Formula	System	Method	Remark	Result
isolated neutral Ba–Lu diatomic system	pair energy minus the sum of the isolated-atom energies, lowest state found	scalar-relativistic CCSD(T)	not checked against measurements	interaction energy (0.4 Å apart) 8448.7 eV; interaction energy (0.7 Å apart) 1284.2 eV; interaction energy (0.8 Å apart) 760.8 eV; interaction energy (0.9 Å apart) 473.1 eV; interaction energy (1 Å apart) 304.9 eV; interaction energy (1.1 Å apart) 200.4 eV
Ga in place of one W atom in the top plane of the W(110) surface	-	rev-vdW-DF2	-	height of Ga above the clean surface's top atoms 0.37 Å; displacement of Ga from the lattice site 0.37 Å; distance from Ga to the nearest W 2.80 Å; Bader charge of Ga -0.14 e; largest displacement of a host atom 0.04 Å
polar Pca2₁ phase of Hf0.5Zr0.5O2 with 3.12 cat.% Zn and compensating vacancies on 1.56% of O sites	zero external stress, one special quasi-random Zr16Hf15ZnO63 cell, domain-wall-free switching with interchange of the spacer and polar layers	r2SCAN+rVV10	not checked against measurements	energy of the reversed state relative to the start, with the dopants left in place 17.2 meV per formula unit; spontaneous polarization (half the charge switched along c) 50.4 μC/cm²
amorphous In-Ga-Zn oxide (In:Ga:Zn = 3:1:1)	O atom (neighbours Zn at 1.93 Å (which has 4 O), In at 2.04 Å (4 O), In at 2.21 Å (5 O), In at 2.30 Å (5 O); 2.46 Å from the defect) at an O vacancy (charge +1; the missing O was bonded to 2 In and 1 Ga; nearest metals In at 1.7 Å, Ga at 2.0 Å, In at 2.3 Å, In at 3.0 Å and In at 3.4 Å)	LAK on r2SCAN geometries	not checked against measurements; a learned potential made the glass; it may ionize in a larger cell; this form is never the stable one in HSE06	isotropic ¹⁷O hyperfine coupling -78.0 MHz; principal ¹⁷O hyperfine value (smallest in size) -61.0 MHz; principal ¹⁷O hyperfine value (middle in size) -61.0 MHz; principal ¹⁷O hyperfine value (largest in size) -112 MHz
a-SiCN:H (39 at.% H, Si36N22C28H54)	reaction Si-C + HCl → Si-Cl + H-C of one molecule with one Si-C bond, pre-reactive complex, one typical scissile bond (1.87 Å), attack at Si bearing 1 N and 3 C, leaving-group C attached to 2 H and 2 Si at 105°, 113° and 117° to the scissile bond	r2SCAN+rVV10	the glass is a bond-switching model	Bader charge of the attacked Si 2.86 e; Bader charge of the leaving C -1.46 e; Bader charge of the molecule's Cl -0.33 e; Bader charge of the transferred H 0.32 e
Co-doped Ir(100) (one substitutional dopant, site 3.8 Å below the surface)	-	rev-vdW-DF2	this method missed its lab check on pure metals; the real surface reconstructs, unlike this one	substitution energy (Co taken from ferromagnetic solid Co, Ir returned to solid Ir) 0.20 eV
reaction Ru(EtCp)2* → Ru(EtCp)* + (EtCp)* on Ru(0001) precovered with 5.0 O per nm²	A = 1.59 nm²	harmonic transition-state theory on r2SCAN+rVV10//rev-vdW-DF2	the same calculation in rev-vdW-DF2 missed its lab check on clean surfaces' barriers; a lower path, on which other bonds change too, may exist; the path may rise further; only an estimate, as no saddle converged; may be too fast, as any rise to the separated fragments isn't counted	log10 of the forward rate constant in s⁻¹ (200 °C) -5.3; log10 of the forward rate constant in s⁻¹ (300 °C) -2.1; log10 of the forward rate constant in s⁻¹ (400 °C) 0.2
polar Pca2₁ phase of ZrO2 with 3.12 cat.% Mg and compensating vacancies on 1.56% of O sites	(001) film, in-plane biaxial strain -3%, a single quasi-random Zr31MgO63 configuration	r2SCAN+rVV10	-	mean Bader charge of Mg 1.76 e; mean Bader charge of Zr 2.68 e; mean Bader charge of O -1.35 e